| Compound | Case | Method | Nearest molecule-to-inhibitor H-H distance [angstrom] | Precursor Hf height relative to the top of the undisturbed layer (highest heavy atom) [angstrom] | net molecular charge in the adsorbed state (Bader partitioning) [e] |
|---|---|---|---|---|---|
| bare W(110) | tetraisopropoxohafnium adsorbed on a full inhibitor layer of aniline (bound by aniline → C6H6N* + ½ H2; 2.7 per nm²), 1.48 nm² cell | r2SCAN+rVV10 | 2.12 | 1.2 | -0.03 |